{"formula": "B3CrTi", "sg": "Cmcm, no. 63", "xc": "optB88-vdW", "density of electronic states g(E) within roughly 0.2 eV on either side of the Fermi level [states/eV per atom]": 0.427, "spin polarization ratio near the Fermi energy [%]": 41.33, "highest spin moment of any atom [μ_B]": 1.112}
{"formula": "Ag6AlBi", "sg": "Pmm2", "case": "+0.75% uniaxial strain along [010]", "xc": "PBE", "density of electronic states g(E) within roughly 0.2 eV on either side of the Fermi level [states/eV per atom]": 0.290}
{"formula": "half-Heusler MnPdSb", "sg": "F-43m, no. 216", "xc": "optB86b-vdW", "density of electronic states g(E) within roughly 0.2 eV on either side of the Fermi level [states/eV per atom]": 0.283, "average v_F [10⁵ m/s]": 7.747, "spin polarization ratio near the Fermi energy [%]": 59.69, "highest spin moment of any atom [μ_B]": 3.850, "experimental value": "ordered moment 3.95 μB (half-Heusler, for Mn, spin moment only, XMCD sum rules)"}
{"formula": "Cu3NiAl4", "sg": "R3", "xc": "PW91", "density of electronic states g(E) within roughly 0.2 eV on either side of the Fermi level [states/eV per atom]": 0.255}
{"formula": "Co2RuSi6", "sg": "P-3m1, no. 164", "xc": "rev-vdW-DF2", "density of electronic states g(E) within roughly 0.2 eV on either side of the Fermi level [states/eV per atom]": 0.369}
{"formula": "Al4Cu2NiPt", "sg": "Pmmm, no. 47", "case": "-1% biaxial strain in the (001) plane", "xc": "PBE", "density of electronic states g(E) within roughly 0.2 eV on either side of the Fermi level [states/eV per atom]": 0.249, "strain energy E_s [meV per atom]": 0.748, "⟨σ_∥⟩ (tension positive) [GPa]": -0.946}
{"formula": "L12 Ni3Ge", "sg": "Pm-3m", "xc": "PBE", "remark": "doubtful", "density of electronic states g(E) within roughly 0.2 eV on either side of the Fermi level [states/eV per atom]": 0.496}
{"formula": "MnNi2Si", "sg": "Fm-3m", "xc": "r2SCAN", "density of electronic states g(E) within roughly 0.2 eV on either side of the Fermi level [states/eV per atom]": 0.520, "average v_F [10⁵ m/s]": 5.140, "spin polarization ratio near the Fermi energy [%]": -25.39, "Hill shear modulus [GPa]": 46.46, "Hill-averaged Young's modulus [GPa]": 129.1, "elastic constant C11 [GPa]": 215.6}